First-principles data

crystal & space group & functional & crystallographic density Dx [g/cm³] & average distance from each atom to its closest neighbor [Å] & a [Å] & c [Å] & avg. NN distance at the S site (2 neighbors) [Å] \\
\hline
HfMoS5 (hafnium molybdenum sulfide) & I4mm, no. 107 & DFT-PBEsol & 3.031 & 2.273 & 6.401 & 11.63 & 2.335 \\